Simulation summary

crystal; case; functional; remark; result
amorphous SiO2 surface with an OH density of 4.1 nm⁻²; "reaction O-[C4H12NSi]* + AlMe3 → O-AlMe2* + [C4H12NSi]Me (AlMe3 = trimethylaluminium) at a full inhibitor layer of bis(dimethylamino)dimethylsilane (bound by SiMe2(NMe2)2 + H* → SiC4H12N* + C2H7N; 2.1 per nm²), supercell area of 1.45 nm²"; optB88-vdW//r²SCAN+rVV10; "not checked against measurements; one patch of a glass that a learned potential made; the slab has a lower form"; "E_TS relative to the separated reactants 0.62 eV; activation barrier from the adsorbed state 1.88 eV; reaction energy before product desorption, relative to the separated reactants -1.49 eV"
amorphous Si3N4 surface with 4.3 NH2 nm⁻² and 4.3 NH nm⁻²; "reaction Ru(dmbd)(CO)3 → RuC9H10O3(NH2)* (in which the surface's Si-N bond parts, with what it took from the surface in brackets; Ru(dmbd)(CO)3 = tricarbonyl(2,3-dimethylbutadiene)ruthenium) at a full inhibitor layer of acetylacetone (enol) (bound by Hacac + NH2* → C5H7O2* + NH3; 3.4 per nm²), less one molecule per cell,, supercell area of 1.16 nm²"; r²SCAN+rVV10; "not checked against measurements; its edge-sharing tetrahedra may be unusually reactive; one patch of a glass that a learned potential made; the slab has a lower form"; "E_TS relative to the separated reactants 0.96 eV; activation barrier from the adsorbed state 1.75 eV; shift of the transition-state energy by the inhibitor, inhibited less uninhibited surface, each at its best site -0.03 eV; reaction energy before product desorption, relative to the separated reactants 0.50 eV"
clean W(110); "reaction C2H5O* + H2O → EtOH + OH* at a full inhibitor layer of ethanol (bound by EtOH → C2H5O* + ½ H2; 6.7 per nm²), supercell area of 1.48 nm²"; optB88-vdW//r²SCAN+rVV10; r2SCAN+rVV10 missed its lab check on layers' densities and losses; "E_TS relative to the separated reactants -0.36 eV; reaction energy from the separated reactants to the separated products -0.39 eV"
clean Ru(0001); "reaction Hf(NMe2)4 → Hf(NMe2)3* + NMe2* (Hf(NMe2)4 = tetrakis(dimethylamido)hafnium) at a full inhibitor layer of chlorotrimethylsilane (bound by SiMe3Cl → SiC3H8Cl* + ½ H2; 1.9 per nm²), supercell area of 1.57 nm²"; r²SCAN+rVV10; "not checked against measurements; an unconfirmed saddle; other bonds change too; the inhibitors move aside, over an unknown barrier"; "E_TS relative to the separated reactants -1.77 eV; shift of the transition-state energy by the inhibitor, inhibited less uninhibited surface, each at its best site 1.43 eV"